DFT results

Formula; Space group; Case; Method; Remark; γ_surf [J m⁻²]; expt.
low cristobalite (SiO₂); -; (001) facet, 7.0 Å thick; optB88-vdW; doubtful: it includes the strain energy of another functional's geometry; 2.0; SiO2 (amorphous): mean surface energy = 0.259 J/m² (296 K, surface in air, HF solution calorimetry)
Fr4RbBr5; Immm; (100) surface, 10.2 Å film; HSE06; -; 0.2; -
BaAuGa2; Cmcm; (001) surface, 3.6 Å film; WC; doubtful: it includes the strain energy of another functional's geometry; 1.0; -
MgCaBa₆(100); I4/mmm; 9.5 Å thick; r2SCAN; -; 0.3; -
AlInSe₂(100); P1̄; 4.9 Å thick; PBEsol; -; 0.2; -
Zn₃Sb₂(100); P1̄; 12.7 Å thick; PBEsol; -; 0.4; -
CuPt₃(112̄0); R3̄m; 6.8 Å thick; AM05; doubtful: it includes the strain energy of another functional's geometry; 2.4; -
Zn₄CdO₅(100); I4̄; 14.7 Å thick; PBEsol; -; 1.4; -